Calculated properties

compound & space group & theory & computed minimum direct energy gap [eV] \\
\hline
C$_{12}$F$_{8}$N$_{4}$S$_{2}$ & C2/m, #12 & r²SCAN+D3(BJ) & 0.652 \\